Calculated properties

Al2AuNi (space group P4/mmm) was studied in DFT (r2SCAN), where its resistivity times mean free path along worst axis equals 12.0 ×10⁻¹⁶ Ω m². Ga3PdZr2 (space group P63/mmc) was studied in DFT (r2SCAN), where its resistivity times mean free path along worst axis equals 26.1 ×10⁻¹⁶ Ω m² and its spin polarisation of current equals -17 %. Within DFT (r2SCAN), Sc4Ru3Ag (space group P4/mmm) is found to have a resistivity times mean free path along worst axis of 14.7 ×10⁻¹⁶ Ω m². RuMoNb2 (space group P4/mmm) was studied in DFT (r2SCAN), where its resistivity times mean free path along worst axis equals 13.5 ×10⁻¹⁶ Ω m². AuNi2La (space group Pmma) was studied in DFT (r2SCAN), where its resistivity times mean free path along worst axis equals 20.6 ×10⁻¹⁶ Ω m². Within DFT (r2SCAN), ReCeB4 (space group Pbam) is found to have a resistivity times mean free path along worst axis of 34.2 ×10⁻¹⁶ Ω m². AlLa2Sb4 (space group P-4m2) was studied in r2SCAN+rVV10, where its resistivity times mean free path along worst axis equals 171 ×10⁻¹⁶ Ω m². Within DFT (r2SCAN), Ti2CN (space group R-3m) is found to have a resistivity times mean free path along worst axis of 8.93 ×10⁻¹⁶ Ω m². Within DFT (r2SCAN), SnAu2Mg4 (space group R-3m) is found to have a resistivity times mean free path along worst axis of 18.0 ×10⁻¹⁶ Ω m². Within DFT (r2SCAN), SnRhLu (space group P-62m) is found to have a resistivity times mean free path along worst axis of 21.8 ×10⁻¹⁶ Ω m². Within DFT (r2SCAN), Pd3LaSi (space group P4mm) is found to have a resistivity times mean free path along worst axis of 17.7 ×10⁻¹⁶ Ω m². InZrY2 (space group P4/mmm) was studied in DFT (r2SCAN), where its resistivity times mean free path along worst axis equals 37.4 ×10⁻¹⁶ Ω m². Ga8InAg6 (space group R-3) was studied in DFT (r2SCAN), where its resistivity times mean free path along worst axis equals 23.8 ×10⁻¹⁶ Ω m². Within DFT (r2SCAN), La5Cu2Ga5 (space group C2/m) is found to have a resistivity times mean free path along worst axis of 42.4 ×10⁻¹⁶ Ω m². Co4Ti3Sc (space group P4/mmm) was studied in DFT (r2SCAN), where its resistivity times mean free path along worst axis equals 13.4 ×10⁻¹⁶ Ω m² and its spin polarisation of current equals 67 %. V4CN (space group P21/c) was studied in DFT (r2SCAN), where its resistivity times mean free path along worst axis equals 12.7 ×10⁻¹⁶ Ω m². Within DFT (r2SCAN), BiAuAg6 (space group P-6m2) is found to have a resistivity times mean free path along worst axis of 18.3 ×10⁻¹⁶ Ω m². Within DFT (r2SCAN), AuCu2La (space group Cmcm) is found to have a resistivity times mean free path along worst axis of 22.1 ×10⁻¹⁶ Ω m². Au8InAl2 (space group C2/m) was studied in DFT (r2SCAN), where its resistivity times mean free path along worst axis equals 16.6 ×10⁻¹⁶ Ω m². Within DFT (r2SCAN), Pt6Ni2W (space group C2/m) is found to have a resistivity times mean free path along worst axis of 15.5 ×10⁻¹⁶ Ω m². Zn4AgPt3Ba2 (space group P-4m2) was studied in DFT (r2SCAN), where its resistivity times mean free path along worst axis equals 34.4 ×10⁻¹⁶ Ω m². AgCu2Sc8 (space group C2/m) was studied in DFT (r2SCAN), where its resistivity times mean free path along worst axis equals 115 ×10⁻¹⁶ Ω m². Within r2SCAN+rVV10, Bi2Y3As (space group I4/mmm) is found to have a resistivity times mean free path along worst axis of 92.9 ×10⁻¹⁶ Ω m². Mn4VTa3 (space group P4/mmm) was studied in DFT (r2SCAN), where its resistivity times mean free path along worst axis equals 31.7 ×10⁻¹⁶ Ω m² and its spin polarisation of current equals 2 %. Within DFT (r2SCAN), anti-cotunnite SnMg2 is found to have a resistivity times mean free path along worst axis of 43.8 ×10⁻¹⁶ Ω m². YNi8Si3 (space group C2/c) was studied in DFT (r2SCAN), where its resistivity times mean free path along worst axis equals 21.6 ×10⁻¹⁶ Ω m². In3Ga4 (space group I4/mmm) was studied in DFT (r2SCAN), where its resistivity times mean free path along worst axis equals 10.0 ×10⁻¹⁶ Ω m². In9Co2 (space group P21/c) was studied in DFT (r2SCAN), where its resistivity times mean free path along worst axis equals 40.6 ×10⁻¹⁶ Ω m². Within DFT (r2SCAN), Ca3ZnAl3 (space group C2/m) is found to have a resistivity times mean free path along worst axis of 35.3 ×10⁻¹⁶ Ω m². Within DFT (r2SCAN), Pd6IrTa2 (space group C2/m) is found to have a resistivity times mean free path along worst axis of 21.1 ×10⁻¹⁶ Ω m². Within DFT (r2SCAN), MnMoGe (space group I4/mmm) is found to have a resistivity times mean free path along worst axis of 72.9 ×10⁻¹⁶ Ω m². Within DFT (r2SCAN), Ru3Si (space group P4/mmm) is found to have a resistivity times mean free path along worst axis of 11.4 ×10⁻¹⁶ Ω m².